{"compound": "Fm-3m PbSe(110) on P21/c As2Se3(010)", "method": "r2SCAN+rVV10", "work of separation W_sep [J m⁻²]": 0.395, "shortest interatomic distance across the interface [Å]": 3.37, "interface dipole Δ [eV]": 0.177}
{"compound": "GeRaS₃", "space_group": "P2₁/c", "method": "HSE06 with spin-orbit coupling where it matters, at 300 K", "electron density-of-states effective mass (HSE06) [m_0]": 2.46}
{"compound": "SrHf₀.₇₅Ti₀.₂₅O₃/Ba₀.₅Sr₀.₅ZrO₃ heterostructure (substrate: SrHf₀.₇₅Ti₀.₂₅O₃(001))", "method": "a dielectric-dependent hybrid+SOC", "VBM of SrHf₀.₇₅Ti₀.₂₅O₃ relative to Ba₀.₅Sr₀.₅ZrO₃ [eV]": 0.149, "theoretical E_g(SrHf₀.₇₅Ti₀.₂₅O₃) [eV]": 4.86, "theoretical E_g(Ba₀.₅Sr₀.₅ZrO₃) [eV]": 5.59}
{"compound": "YPt₃(111) [Pm3̄m] on top of LaCd(111) [Pm3̄m]", "method": "r2SCAN+rVV10", "work of separation W_sep [J m⁻²]": 3.20, "shortest interatomic distance across the interface [Å]": 2.76, "V_CPD [eV]": 0.486}
{"compound": "Cu(111) on Mo2C(111) (ζ-Fe2N structure)", "method": "r2SCAN+rVV10", "work of separation W_sep [J m⁻²]": 3.08, "adhesion work (no more than twice the surface energy of the metal) [J m⁻²]": 3.08, "Young's contact angle [degrees]": 48.7, "metal–substrate distance [Å]": 1.32, "measured": "Cu on Mo2C: work of adhesion = 2.5 J/m² (1373 K, liquid metal, nonreactive, contact angle)"}
{"compound": "Pnnm RuAs2(010) on P3221 SiO2(10-10)", "method": "r2SCAN+rVV10", "shortest interatomic distance across the interface [Å]": 2.17}
{"compound": "SrPd₂(110) [Fd3̄m] on top of InGaP₂(112) [P4̄m2] [zincblende (110)]", "method": "r2SCAN+rVV10", "remark": "this method failed a lab check: work of separation", "work of separation W_sep [J m⁻²]": 1.92}
{"compound": "a-AlErO₃–GaN interface", "method": "r2SCAN with hybrid band edges", "remark": "a learned potential made the glass; 4f levels left out", "ΔE_v (hole barrier) [eV]": 1.16}
{"compound": "a-Mg₀.₈Tb₀.₂O₀.₆₇N₀.₂₉–4H-SiC interface", "method": "r2SCAN with hybrid band edges", "remark": "a learned potential made the glass; 4f levels left out", "ΔE_v (hole barrier) [eV]": 1.06}
{"compound": "F-43m AlAs(110) on F-43m CdS(110)", "method": "r2SCAN+rVV10", "work of separation W_sep [J m⁻²]": 1.62, "shortest interatomic distance across the interface [Å]": 2.30, "interface dipole Δ [eV]": 0.118}
{"compound": "TmOI(001) [P4/nmm] on top of InP(100) [F4̄3m]", "method": "r2SCAN+rVV10", "work of separation W_sep [J m⁻²]": 0.232, "shortest interatomic distance across the interface [Å]": 3.54, "interface dipole Δ [eV]": -0.445}
{"compound": "Au(111) [Fm3̄m] on top of BaPdS₂(010) [Cmcm], lattice match 3", "method": "r2SCAN+rVV10", "shortest interatomic distance across the interface [Å]": 2.60, "interface dipole Δ [eV]": 2.05}